Calculated properties

[DFT (PBEsol)] PdPtBr4 (space group Pc, no. 7): mean distance from the Br site to its 2 nearest neighbours = 2.439 Å
[PBE+D3(BJ)] CuTe2Br (space group P21/c, no. 14): mean distance from the Br site to its 2 nearest neighbours = 2.486 Å